r2SCAN+rVV10 gives single Ga atom on suspended single-layer 1H-MoS₂ with one V_S in the top face (landing site when arriving from above, periodic 80-atom sheet) a HOMO energy referenced to vacuum at the atom-bearing face of -5.40 eV and a lowest unoccupied level relative to vacuum on the atom side of -4.86 eV.

r2SCAN+rVV10 predicts that aluminum-doped ZrO₂ in the polar Pca2_1 phase, Al on 6.25% of cation sites with compensating V_O on 1.56% of O sites ((001) film with ε_xx = ε_yy = -2% in the film plane, one quasirandom Zr₃₀Al₂O₆₃ supercell, monodomain, index 1 for the long axis, index 3 for the polarization direction relative to fluorite) has a frozen-ion elastic constant C33 of 457 GPa.

rev-vdW-DF2 gives CH3C(C)CH adsorbed on Al/Ni-terminated NiAl(110) a shortest C–Ni bond length between adsorbate and surface of 1.90 Å, a shortest C–Al bond length between adsorbate and surface of 1.94 Å, a longest C-C bond length in the adsorbate of 1.50 Å and a C–H bond length in the adsorbate of 1.10 Å.

r2SCAN on HSE06 geometries gives a substitutional Mg atom (MgSi) in diamond cubic silicon (charge -1, spin 1/2, about C3v symmetry, nucleus: Si with 3 Si at 2.32 to 2.34 Å and 1 Mg at 2.51 Å, 4.17 Å from the atom with the most spin, mean of 3 alike) an atomic spin population (Voronoi partitioning) of 0.030 electrons.

DD-r2SCAN predicts that O-site Se (SeO) in baddeleyite-type hafnia (O site in a shell of 3 Hf, mean radius 2.08 Å, charge states +3 and +2 with net moments of 1 μB and 0 μB respectively) (remark: it has rearranged away from the named sites; one charge is never the lowest (negative U); such values missed their lab check) has a vertical optical emission energy, conduction band to defect, charge +3 before capture of 3.78 eV and a vertical electron photoionization energy of the defect in charge state +2 of 6.10 eV.

hybrid DFT (HSE06) gives a Zr atom (bonded to 7 O at 2.04 to 2.33 Å; 6.4 Å into the orthorhombic Hf0.5Zr0.5O2 from the interface) in a stack of o-Hf₀.₅Zr₀.₅O₂(100) on a-Al₂O₃ (remark: one small model of the interface; the alloy is an ordered stand-in) a q_Zr (IAO, ground state) of 1.62 e.

LAK on r2SCAN geometries predicts that an O atom (bonded to 2 In and 2 Zn; 3.17 Å from the defect) at interstitial H (charge +1; as a hydroxyl; nearest metals Ga at 2.5 Å, In at 2.7 Å, In at 2.8 Å, Ga at 3.1 Å and In at 3.1 Å) in InGaZnO₄ in the amorphous state (remark: such values missed their lab check; a learned potential made the glass) has a nuclear quadrupole coupling constant C_Q of ¹⁷O of -2.98 MHz.

scalar-relativistic r2SCAN predicts that an isolated neutral P–Co atom pair (lowest state found, φ defined by V(r) = (Z_1Z_2e²/4πε_0r)φ(r)) (remark: not checked against measurements) has a screening function at r = 0.5 Å of 0.0682, a screening function at r = 0.6 Å of 0.0473 and a screening function at r = 0.7 Å of 0.0323.

r2SCAN+rVV10 predicts that the reaction [C3H7O]* + HfCp(NMe2)3 → NMe2* + [C3H7O]Hf(C5H5)(NMe2)2 (HfCp(NMe2)3 = (cyclopentadienyl)tris(dimethylamido)hafnium) at a full inhibitor layer of isopropanol (bound by iPrOH → C3H7O* + ½ H2; 3.8 per nm²) on bare Ru(0001) surface (1.57 nm² supercell) (remark: not checked against measurements) has a reaction energy from the separated reactants to the adsorbed products of -0.86 eV.

r2SCAN+rVV10 predicts that calcium-doped HfO₂ in the polar Pca2_1 phase, Ca on 3.12% of cation sites with compensating V_O on 1.56% of O sites (biaxially strained (+2%) (001) film, single Hf₃₁CaO₆₃ SQS, coherent polarization reversal through the tetragonal structure) (remark: the tetragonal structure is no minimum here, so the path may pass by others) has a mean displacement of the anion sublattice relative to the cation sublattice of 0.495 Å and an average effective charge carried by an anion during switching of -1.86 e.

rev-vdW-DF2 predicts that the surface reaction CH₂CCH₂_ads → CH₂CCH_ads + H_ads on RhAl(110), Al/Rh termination (remark: not checked against measurements) has a reaction energy with each species adsorbed separately of -0.29 eV.

ωB97M-V/SMD//B3LYP-D4 gives the aqueous-phase Br₂ oxidation of the SiH₂(SiH₃)-SiH₃ cluster model of Si at its Si-Si bond (oxidation in a single elementary step, 1 molar etchant, 3 more waters included explicitly) (remark: this method missed its lab check; the change with temperature is unreliable; a lower path may exist) a maximum Gibbs energy rise from the reactants or any minimum to a later transition state at 80 °C of 97.7 kJ mol⁻¹ and a decadic logarithm of the Eyring–Polanyi rate per bond in s⁻¹ at 80 °C with etchant at 1 mol dm⁻³ of -1.6.

r2SCAN-D4/SMD//B3LYP-D4 gives the aqueous cleavage of the Si-H bond of SiH(GeH3)2-H (a cluster model of SiGe) by water (3 further explicit waters, in pure water, direct path with no adduct) (remark: this method missed its lab check) a complexation free energy at 25 °C (reactant complex minus separated reactants) of 19.2 kJ mol⁻¹, a Gibbs energy of the activated complex minus that of the isolated reactants at 25 °C (Si–O formation and Si–H rupture with 4-fold hydrogen transfer) of 115.0 kJ mol⁻¹ and a Gibbs free energy of the product complex relative to the separated reactants at 25 °C of -33.6 kJ mol⁻¹.

ωB97M-V/SMD//B3LYP-D4 with 12 explicit outer waters predicts that [TaO(OH)₃(H₂O)₂] dissolved in water (singlet state, octahedral geometry) has a mean net charge of the outer water shell from IAO population analysis of 0.10 e.

DFT (r2SCAN) predicts that Zr-site Ge adjacent to O-site F (GeZr–FO) in monoclinic zirconium dioxide (O site (3 × Zr, 2.05–2.16 Å), q = +1) has a Bader atomic charge at a single Zr site (distance to defect centre: 3.2 Å) of 2.68 e, a Bader atomic charge at a single O site (distance to defect centre: 3.3 Å) of -1.36 e, a Bader atomic charge at a single O site (distance to defect centre: 3.4 Å) of -1.30 e, a Bader atomic charge at a single O site (distance to defect centre: 3.6 Å) of -1.35 e, a Bader atomic charge at a single O site (distance to defect centre: 3.7 Å) of -1.30 e and an O Bader charge averaged over 2 atoms located 3.8 Å from the center of the defect of -1.33 e.

r2SCAN with semicore states gives an O atom (bonded to 2 In and 1 Zn at 1.92 to 2.07 Å) in In-Zn-O in the amorphous phase (In:Zn at. ratio 2:1) (non-defective cell, melt-quench realization 1) (remark: such values missed their lab check; a learned potential made the glass) a nuclear quadrupole coupling constant C_Q of ¹⁷O of 5.38 MHz.